DFT results

Crystal	Symmetry	Case	Functional	Remark	Result
amorphous phase of In-Ga-Zn-O with 2:1:1 cation stoichiometry	-	random atom, non-defective	HSE06 ΔSCF on r²SCAN geometries	not checked against measurements; a learned potential made the glass	O 1s BE shift vs. the defect-free film's O mean (average of 64 sites) 0.00 eV; O 1s chemical shift with respect to the average O 1s binding energy in the defect-free film, lowest of 64 sites -0.75 eV; O 1s core-level binding energy shift relative to the O average in the defect-free film (maximum over 64 sites) 1.03 eV; 1σ spread of the O 1s core-level binding-energy shift over 64 sites 0.38 eV
AlN	-	zinc-oxygen pair (Zn_Al–O_N), charge 0, atom: O with 3 Al at 1.87 to 1.88 Å and 1 Zn at 2.25 Å, part of the defect	r²SCAN ΔSCF	such values missed their lab check	O 1s XPS chemical shift vs. O on the N site (q = +1) -1.16 eV; initial-state contribution to the O 1s core-level shift relative to substitutional O on the N site in charge state +1 -1.16 eV; core-hole screening contribution to the O 1s binding-energy shift with respect to substitutional O_N with charge +1 0.00 eV
a-HfO2 on a-SiO2	-	O atom (bonded to 2 Si at 1.65 to 1.72 Å and 1 Hf at 2.40 Å; 3.5 Å from the defect's centre; 1.5 Å into the amorphous SiO2 from the interface) at interstitial H (charge +1; 0.9 Å into the amorphous SiO2 from the interface) in a stack	PBEsol ΔSCF on HSE06 geometries	atoms' shifts narrowly missed their lab check; one small model of the interface; includes this model's interface dipole	ΔE_B(O 1s) referenced to the average line position inside the a-HfO2 layer without the defect 2.64 eV; initial-state contribution to the O 1s core-level shift relative to the mean line position inside defect-free amorphous HfO2 1.59 eV; O 1s binding energy shift arising from final-state effects, relative to the average line inside the amorphous HfO2 in the absence of the defect 1.05 eV
ordered Hf0.5Zr0.5O2	#7	tungsten-strontium pair (W_Hf–Sr_Hf), polar orthorhombic phase, Hf and Zr in alternate (001) planes, charge 0, atom: O with 1 W at 1.79 Å, 1 Zr at 2.32 Å and 1 Sr at 2.48 Å, 1.8 Å from the defect	PBEsol ΔSCF on r²SCAN geometries	such values missed their lab check	O 1s XPS chemical shift vs. the equivalent site in the defect-free crystal 0.96 eV; O 1s core-level binding energy shift relative to the average over O sites in the perfect crystal 0.73 eV